Simulation summary

| Formula | Symmetry | System | Theory | Remark | Result |
|---|---|---|---|---|---|
| Be2SSe | I-42d | - | PET-OMAD-S+D3(BJ) (machine-learned potential) | - | lowest optical phonon at the zone centre (negative if imaginary) 153.5 cm⁻¹; mean lattice thermal conductivity at 300 K 68.06 W/(m K); lattice thermal conductivity across the c axis at 300 K 67.47 W/(m K); lattice thermal conductivity along the c axis at 300 K 69.23 W/(m K); mean lattice thermal conductivity at 300 K with a single isotope of each element 89.61 W/(m K) |
| ruthenium monoaluminide | P2/m | - | optB88-vdW | - | density of states within about 0.4 eV of the Fermi level 0.774 states/eV per atom |
| Si5C | P-6m2 | under uniaxial strain of -3% in the [1-100] direction | PBEsol | - | lowest optical phonon at the zone centre (negative if imaginary) 62.28 cm⁻¹ |
| AuGeBi | P3m1 | - | HSE06 | - | formation energy 0.13 eV per atom |
| MnVFe10 | C2/m | - | MS-PBEl | doubtful: it includes the strain energy of another functional's geometry | energy of mixing from MnFe5 and VFe5 in the Cmmm structure -8.227 meV/atom |
| Sr2Ag8ZnHg | P-6m2 | - | PET-MAD-S 1.6 (machine-learned potential) | - | lowest optical phonon at the zone centre (negative if imaginary) 40.08 cm⁻¹ |
| Al2Se2Te | I41md | under uniaxial strain of -3% in the [100] direction | r²SCAN | - | theoretical smallest direct gap 2.943 eV |
| BeMg3SeTeS2 | Cm | - | HSE06 | - | theoretical band gap 3.43 eV |
| Pd5Sn7 | I4mm | under uniaxial strain of -3% in the [100] direction | PBEsol | - | lowest optical phonon at the zone centre (negative if imaginary) 54.98 cm⁻¹ |
| AgAuTe2 | P3m1 | - | optB88-vdW | - | formation energy 0.07 eV per atom |
| In3BP3Sb | Amm2 | - | r2SCAN+D3(BJ) | - | hole mass (harmonic mean over directions) 0.128 m_e |
| Li2RaSiSe4 | I-42m | - | r2SCAN+SOC | - | hole mass (harmonic mean over directions) 0.825 m_e |